DFT results

gas-phase reaction SiH2(NHtBu)2 + HF → SiHF(NHtBu)2 + H2 | transition-state theory on ωB97M(2)//PBE0-D3(BJ) (remark: not checked against measurements; the barrier from the reactants' complex may be much higher) | log10 of the rate per molecule in s⁻¹ at a co-reactant partial pressure of 100 Pa and 200 °C -9.9 | log10 of the rate per molecule in s⁻¹ at a co-reactant partial pressure of 100 Pa and 300 °C -7.7 | log10 of the rate per molecule in s⁻¹ at a co-reactant partial pressure of 100 Pa and 400 °C -6.2